Computed values

Within HISS+SOC, the (110) facet of Fr₂NiCl₆ [Fm-3m, cubic] (3.6-Å-thick slab) is found to have a calculated smallest direct gap of 2.813 eV.
The (100) facet of Ruddlesden-Popper Ba₂ZrO₄ [I4/mmm, tetragonal] (8.3-Å-thick slab) was studied in r2SCAN meta-GGA, where its calculated smallest direct gap equals 3.311 eV.
Within HSE06 hybrid DFT, the (101) facet of scheelite hafnium germanate (8.8-Å-thick slab) is found to have a calculated smallest direct gap of 5.089 eV.
diniobium trioxide (Nb₂O₃) [R-3, rhombohedral] was studied in N12-SX, where its calculated smallest direct gap equals 0.830 eV.
The (110) facet of Cd₃HgO₄ [Pmn2₁, orthorhombic] (9.6-Å-thick slab) was studied in HISS, where its calculated smallest direct gap equals 2.114 eV.
Within HISS+SOC, TlGeF₂Br [P2₁/m, monoclinic] is found to have a calculated smallest direct gap of 3.857 eV.
The (001) facet of CsKO [C2/m, monoclinic] (20.3-Å-thick slab) was studied in HISS+SOC, where its calculated smallest direct gap equals 1.865 eV.
MgCuP [P63mc] was studied in HSE06 hybrid DFT, where its calculated smallest direct gap equals 1.143 eV.
The (100) surface of Sr2HfS4 [Pbam] (14.6 Å film) was studied in HSE12s+SOC, where its calculated smallest direct gap equals 2.499 eV.
The (010) facet of MgCuInTe₃ [Cm, monoclinic] (8.9-Å-thick slab) was studied in r2SCAN meta-GGA, where its calculated smallest direct gap equals 1.463 eV.
A film with its surfaces parallel to the (001) planes of germanium(IV) oxide (GeO₂) (thickness of about 10 Å, with substitution of the outermost O by Te) was studied in HSE06 hybrid DFT, where its calculated smallest direct gap equals 2.423 eV.
Sn₂SSe₃ [Cm, monoclinic] was studied in r²SCAN+D3(BJ), where its calculated smallest direct gap equals 1.165 eV.
Within HSE06 hybrid DFT, the (010) facet of Ga₃Al₂As₃Sb₂ [Cm, monoclinic] (6.2-Å-thick slab) is found to have a calculated smallest direct gap of 1.092 eV.
Within DFT (PBEsol), the (001) facet of Ba₄PbAt₄ [C2/m, monoclinic] (10.6-Å-thick slab) is found to have a calculated smallest direct gap of 0.350 eV.
Within HSE12, the (100) surface of InAlAsSb [Pmn21] (10.8 Å film) is found to have a calculated smallest direct gap of 2.014 eV.
Within DFT (PBEsol), the (11-20) facet of B₂PSb [R3m, rhombohedral] (6.9-Å-thick slab) is found to have a calculated smallest direct gap of 0.577 eV.